First-principles data

r2SCAN+rVV10 run on cubic La2Hf2O7(110) with a monoclinic Zn2V2O7(021) overlayer finished: work of separation = 0.822 J/m², shortest film–substrate distance = 1.88 Å, interfacial dipole energy = 1.32 eV
r2SCAN+rVV10 run on I4/mmm Pt2Si(101) on P21/c La2Si2O7(001) finished: shortest film–substrate distance = 2.17 Å, interfacial dipole energy = 0.332 eV